{"formula": "EtOH adsorbed on bare Pt(111)", "case": "coverage 0.94 per nm², intact", "xc": "vdW-DF2", "remark": "the same calculation in r2SCAN+rVV10 missed its lab check", "adsorption energy (negative if bound) [eV]": -0.52}
{"formula": "OH-covered wurtzite ZnO(0001) with 5.6 bridging OH groups per nm²", "case": "reaction O-ZnEt* + O3 → O-Zn(CH2CH2-OOOH)* (oxidant's insertion; following O-H* + ZnEt2 → O-ZnEt* + C2H6; the grafted Zn is bonded to one O and one OH of the surface), periodic surface cell, 1.08 nm²", "xc": "rev-vdW-DF2//r2SCAN+rVV10", "remark": "not checked against measurements; an electron probably moves on adsorption; its electronic state is in doubt; the polar slab has an unscreened field; the surface has already gained unpaired spins", "adsorption energy before reaction (negative if bound) [eV]": -1.21}
{"formula": "C", "sg": "Fd-3m", "case": "Y on C's site, charge -1, no free-carrier scattering", "xc": "r2SCAN + T-matrix and Boltzmann transport", "remark": "this method missed its lab check on dopants that give free carriers; rough, as it's largely extrapolated to long waves", "lattice thermal conductivity at 300 K (1e21 defects/cm³) [W/(m K)]": 78.8}
{"formula": "single Na atom on freestanding monolayer 1H-WS2 with one W and three adjacent S atoms removed from the upper face", "xc": "r2SCAN+rVV10", "remark": "not checked against measurements", "barrier to pass through the sheet from where it lands (from above) [eV]": 1.70, "barrier to pass through the sheet from where it lands (from below) [eV]": 1.71}
{"formula": "hydroxylated (001) surface of monoclinic HfO2 with 7.6 bridging OH groups per nm²", "case": "Hf atom (in C6H18HfN3; bonded to 3 N, and to 3 O of the surface) of the adsorbed product of the step O-H* + Hf(NMe2)4 → O-Hf(NMe2)3* + HNMe2, coverage 0.95 × 10¹⁴ cm⁻²", "xc": "r2SCAN+rVV10", "remark": "the product may have lower forms", "shortest bond length Hf-N [Å]": 2.06, "longest bond length Hf-N [Å]": 2.18, "shortest bond length Hf-O (to the surface) [Å]": 2.16, "longest bond length Hf-O (to the surface) [Å]": 2.22, "height above the adsorbate-free surface's top heavy atom [Å]": 1.2}
{"formula": "reaction CHNH2* → NH2* + CH* on Al-terminated γ-TiAl(110)", "xc": "harmonic transition-state theory on optB88-vdW//rev-vdW-DF2", "remark": "the same calculation in rev-vdW-DF2 missed its lab check on barriers", "log10 of the forward rate constant in s⁻¹ (200 °C)": 9.1, "log10 of the forward rate constant in s⁻¹ (300 °C)": 9.8, "log10 of the forward rate constant in s⁻¹ (400 °C)": 10.4, "log10 of the backward rate constant in s⁻¹ (300 °C, per site at unit coverages)": -3.8}
{"formula": "reaction tmm* + O* → CH2C(CH)CH2* + OH* on Mo(111)", "case": "tmm: trimethylenemethane", "xc": "harmonic transition-state theory on rev-vdW-DF2", "remark": "this method missed its lab check on barriers", "log10 of the forward rate constant in s⁻¹ (200 °C, per site at unit coverages)": 1.7, "log10 of the forward rate constant in s⁻¹ (300 °C, per site at unit coverages)": 3.6, "log10 of the forward rate constant in s⁻¹ (400 °C, per site at unit coverages)": 4.9, "log10 of the backward rate constant in s⁻¹ (300 °C, per site at unit coverages)": 8.9}
{"formula": "non-crystalline TiO2 with 4.1 surface OH groups per square nanometer", "case": "reaction O-H* + Hf(MeCp)2Me(OMe) → O-Hf(MeCp)2(OMe)* + CH4 (Hf(MeCp)2Me(OMe) = methoxo(methyl)bis(methylcyclopentadienyl)hafnium), surface cell area 1.46 nm², p = 10 Pa", "xc": "transition-state theory on optB88-vdW//r2SCAN+rVV10", "remark": "r2SCAN+rVV10 missed its lab check on sticking probabilities; one patch of a glass that a learned potential made", "log10 of the rate constant of the reaction from the adsorbed state in s⁻¹ (250 °C)": 9.6}